| Formula | Theory | Remark | Single-step barrier height in enthalpy at 298 K [kJ mol⁻¹] |
|---|---|---|---|
| gas-phase reaction Y(NEt2)3 → YH(NEt2)2 + EtN=CHMe | r2SCAN-D4//PBE0-D3(BJ) | not checked against measurements; the saddle lies below the separated products | 90.9 |